DFT results

When TiPtGa (space group P6_3/mmc, #194) is calculated with r²SCAN, the total magnetic moment per atom is 0.0 μB per atom.
When TaWN2 (space group Pnma, #62) is calculated with r²SCAN, the total magnetic moment per atom is 0.0 μB per atom.
We ran r²SCAN on ZrRhSn (space group F-43m) and found that its total magnetic moment per atom is 0.0 μB per atom.
When ZnCoS2 (space group P-4m2, #115) is calculated with r²SCAN, the total magnetic moment per atom is 0.0 μB per atom.